Computed values

otherwise H-covered Si(110), reaction GeH3* + H* → GeH2* + H2(g) (elimination from an adsorbed fragment; the group's H leaves with the other site's H) at two bonded surface atoms (Si-GeH3 and Si-H), 1.25 nm² cell
functional: r²SCAN+rVV10
remark: not checked against measurements; may be too high, as the path was followed without spin
activation energy: 2.39 eV
effective energy barrier including the desorption step (largest climb from any state to any later state): 2.39 eV

beta-Si3N4 (0001) surface, 6.0 NH2/nm² + 6.0 NH/nm², reaction Hf-N-H* + TaCl5 → Hf-N-TaCl4* + HCl (next cycle's ligand exchange; following N-H* + HfCl4 → N-HfCl3* + HCl and then N-HfCl3* + NH3 → N-HfCl2(NH2)* + HCl and then N-HfCl2(NH2)* + NH3 → N-HfCl(NH2)2* + HCl and then N-HfCl(NH2)2* + NH3 → N-Hf(NH2)3* + HCl; the grafted Hf is bonded to one N and two NH2 of the surface), 1.50 nm² supercell
functional: ωB97M-V//r²SCAN+rVV10
remark: r2SCAN+rVV10 missed its lab check on barriers; a higher saddle may lie on the way; other bonds change too
activation energy with respect to the adsorbed reactant: 0.81 eV
effective energy barrier including the desorption step (largest climb from any state to any later state): 1.70 eV

α-cristobalite SiO2(101) with 4.9 single Si-OH groups per nm², reaction O-MoCl4* + H2O + H2O → O-MoCl3(OH)* + HCl + H2O (co-reactant's ligand exchange; following O-H* + MoCl5 → O-MoCl4* + HCl; the grafted Mo is bonded to one O of the surface), 1.63 nm² supercell
functional: rev-vdW-DF2//r²SCAN+rVV10
remark: r2SCAN+rVV10 missed its lab check on barriers; the saddle may be that of another motion
E_a (relative to an intermediate): 0.86 eV
transition-state energy relative to the separated reactants: -0.62 eV
ΔE‡_rev (referenced to an intermediate): 0.48 eV
effective energy barrier including the desorption step (largest climb from any state to any later state): 1.59 eV

Si0.5Ge0.5(100)-(2×1), with one H on each dimer atom, reaction Si-H* + SiH(NMe2)3 → Si-SiH(NMe2)2* + HNMe2 (ligand exchange on a hydrogen-ended surface), 1.22 nm² cell
functional: ωB97M-V//r²SCAN+rVV10
remark: not checked against measurements; one random arrangement of the alloy
activation energy with respect to the adsorbed reactant: 1.28 eV
transition-state energy relative to the separated reactants: 0.57 eV
barrier for the back reaction of the adsorbed products: 0.36 eV

bare Mo(110), reaction Hthd → C11H19O2* + H* (by C-H scission; Hthd = 2,2,6,6-tetramethyl-3,5-heptanedione (enol)), 1.54 nm² cell
functional: RPBE//r²SCAN+rVV10
remark: r2SCAN+rVV10 missed its lab check on barriers
energy barrier with respect to the adsorbed state: 0.81 eV
transition-state energy relative to the separated reactants: 0.89 eV

bare TiN(100) surface, reaction MoOCl4 → MoOCl3* + Cl* at a full inhibitor layer of butanethiol (bound by BuSH → C4H9S* + ½ H2; 5.6 per nm²), surface cell area 1.78 nm²
functional: optB88-vdW//r²SCAN+rVV10
remark: not checked against measurements; from a constrained structure, not a true saddle; its electronic state is in doubt; the adsorbed precursor is ionized, so this holds only at about one per cell; the inhibitors move aside, over an unknown barrier; the reference layer relaxed to a lower form
energy barrier with respect to the adsorbed state: 2.61 eV

hydroxylated monoclinic HfO2(-111) with 2.3×10¹⁴ cm⁻² terminal and 2.3×10¹⁴ cm⁻² bridging OH groups, reaction O-SiMe2(NMe2)* + H2O → O-SiMe2(OH)* + HNMe2 (co-reactant's ligand exchange; following O-H* + SiMe2(NMe2)2 → O-SiMe2(NMe2)* + HNMe2; the grafted Si is bonded to one O of the surface), 1.31 nm² supercell
functional: HSE06-D3(BJ)//r²SCAN+rVV10
remark: r2SCAN+rVV10 missed its lab check on barriers; a higher saddle may lie on the way; the barrier may be largely the molecule's release from another site
activation energy with respect to the adsorbed reactant: 2.46 eV
transition-state energy relative to the separated reactants: 1.24 eV
barrier for the back reaction of the adsorbed products: 2.35 eV

m-ZrO2(-111) hydroxylated with 4.5 bridging OH nm⁻², reaction O-H* + MoOF4 → O-MoF4(OH)*, surface cell area 1.33 nm²
functional: HSE06-D3(BJ)//r²SCAN+rVV10
remark: r2SCAN+rVV10 missed its lab check on barriers; includes a rearrangement of the surface; other bonds change too
energy barrier with respect to the adsorbed state: 1.73 eV

hydroxylated α-Al2O3(0001), with 15.3 bridging OH per nm², reaction O-SiMe2(NMe2)* + H2O → O-SiMe2(OH)* + HNMe2 (co-reactant's ligand exchange; following O-H* + SiMe2(NMe2)2 → O-SiMe2(NMe2)* + HNMe2; the grafted Si is bonded to one O of the surface), 1.37 nm² cell
functional: HSE06-D3(BJ)//r²SCAN+rVV10
remark: r2SCAN+rVV10 missed its lab check on barriers
activation energy with respect to the adsorbed reactant: 1.78 eV
transition-state energy relative to the separated reactants: 1.15 eV
barrier for the back reaction of the adsorbed products: 2.04 eV